DFT results

Compound & System & Method & Shortest Ru-Mo distance from the solute [Å] & Bader charge of the Ru solute [e] & Hirshfeld magnetic moment of the Ru solute [μB] & Voronoi volume of the Ru solute [Å³] \\
\hline
Ru located at the Σ5 (001) twist grain boundary of bcc Mo & most stable solute configuration, Γ = 1/0.99 atoms/nm² & r2SCAN meta-GGA & 2.47 & -0.87 & 0.00 & 15.5 \\